First-principles data

With GGA-PBEsol, we obtain for a neutral Nb interstitial in Nb2AlC MAX phase (P63/mmc) (32-atom cell) a density of states within about 0.4 eV of the Fermi energy of 0.395 states/eV per atom.

Calculations on the (100) surface of RuB2 (Pmmn) (8.5 Å film) with PET-OMat-S (machine-learned potential) yield an E_surf of 2.38 J m⁻².

Calculations on ZrTa4C5 (I4/m, #87) with GGA-PBEsol yield an a-axis length of 7.087 Å and a c lattice constant of 4.483 Å.

Calculations on a sheet of rhombohedral Sb2Se3 (R-3m) (1 layer) with LDA (remark: doubtful: it includes the strain energy of another functional's geometry) yield a ΔHf of -0.19 eV/atom.